DFT results

r²SCAN+rVV10 run on bare W(110), full inhibitor layer of aniline (bound by aniline → C6H6N* + ½ H2), 1.48 nm² cell, 2.7 molecules per nm² finished: mean length of the N-W bonds to the surface = 2.21 Å, mean length of the C-W bonds to the surface = 2.40 Å, mean Bader charge of a molecule's largest adsorbed fragment = -1.49 e, change in the cell's dipole moment from the uninhibited surface (positive if its positive end points outward) = 1.51 e Å